gas-phase silylation Mo((CH3)3CN)2(N(CH3)2)2 + Si2H6 → Mo((CH3)3CN)2(N(CH3)2)(SiH3) + SiH3N(CH3)2 by ωB97M-V//ωB97X-D3(BJ) (remark: not checked against measurements) -> ΔH‡ (298 K, singlet path, vs. separated reactants) 65.2 kJ/mol
gas-phase ligand exchange Pt(MeCp)(CH3)3 + Si2H6 → PtH(MeCp)(CH3)2 + CH3SiH2SiH3 by r2SCAN-D4//ωB97X-D3(BJ) (remark: not checked against measurements; part of the path wasn't followed, so the barrier may be higher) -> ΔH‡ (298 K, singlet path, vs. separated reactants) 104.7 kJ/mol
the gas-phase reaction RuO4 + Si(OH)(CH3)(OSiH3)2 → RuO3(OSi(CH3)(OSiH3)2)(OH), second reactant: a molecular model of a silanol beside a methyl; surface modeled: a low-k organosilicate by PW6B95-D3(BJ)//ωB97X-D3(BJ) (remark: not checked against measurements) -> ΔH‡ (298 K, singlet path, vs. separated reactants) 114.1 kJ/mol
gas-phase addition Nb((CH3)3CN)(N(CH3)2)3 + H2 → NbH((CH3)3CNH)(N(CH3)2)3 by PW6B95-D3(BJ)//ωB97X-D3(BJ) (remark: not checked against measurements) -> ΔH‡ (298 K, singlet path, vs. separated reactants) 131.8 kJ/mol